{"compound": "ScMnFe4", "space_group": "F-43m", "system": "Al substituting for Fe, 1 in 16", "method": "HSE", "density of states within about 0.4 eV of the Fermi level [states/eV per atom]": 0.577, "spin polarisation near the Fermi level [%]": -42.23, "net spin moment of the cell [μB]": 54.98, "largest spin moment on one atom [μB]": 4.245}
{"compound": "hexagonal molybdenum mononitride", "space_group": "P63/mmc", "system": "Zn_Mo center (site 1 of 2), with 25% zinc", "method": "rSCAN", "density of states within about 0.4 eV of the Fermi level [states/eV per atom]": 0.254}